Computed values

Calculations on the (11-20) surface of MgSiO3 (R3c) (9.7 Å film) with r2SCAN yield a mean distance to the closest neighbouring atom of 1.731 angstrom, a film thickness measured between the outermost atomic centers of 9.172 angstrom and a minimum interatomic distance of 1.595 angstrom. Calculations on a TiNiSi₄(101) slab (P4/mmm) (9.5 Å film) with r2SCAN yield a mean distance to the closest neighbouring atom of 2.362 angstrom, a film thickness measured between the outermost atomic centers of 7.894 angstrom and a minimum interatomic distance of 2.304 angstrom. Calculations on an ordered NiGe₀.₅Si₀.₅(100) slab (P2₁) (9.2 Å film) with PBEsol yield a mean distance to the closest neighbouring atom of 2.331 angstrom, a film thickness measured between the outermost atomic centers of 8.059 angstrom and a minimum interatomic distance of 2.246 angstrom. With PBEsol, we obtain for a (100) thin film of MoSi₂ (about 8 Å thick, with V for the outermost Mo) a mean distance to the closest neighbouring atom of 2.539 angstrom, a thickness between the outermost atoms of 6.241 angstrom and a first-neighbor distance from a substitutional site to the film's host atoms of 2.499 angstrom. With LDA, we obtain for an AgAuSSe(112̄0) slab (R3m) (8.0 Å film) a mean distance to the closest neighbouring atom of 2.377 angstrom, a film thickness measured between the outermost atomic centers of 6.637 angstrom and a minimum interatomic distance of 2.290 angstrom. With PBE, we obtain for the (100) surface of SiGeN2O (P21) (4.8 Å film) a mean distance to the closest neighbouring atom of 1.674 angstrom, a film thickness measured between the outermost atomic centers of 3.326 angstrom and a minimum interatomic distance of 1.619 angstrom. Calculations on a MnCoP(010) slab (Pnma) (3.4 Å film) with PBEsol yield a mean distance to the closest neighbouring atom of 2.248 angstrom, a film thickness measured between the outermost atomic centers of 1.998 angstrom and a minimum interatomic distance of 2.200 angstrom. With PBE, we obtain for an AgAl(112̄0) slab (P6̄m2) (5.9 Å film) a mean distance to the closest neighbouring atom of 2.661 angstrom, a film thickness measured between the outermost atomic centers of 4.175 angstrom and a minimum interatomic distance of 2.657 angstrom.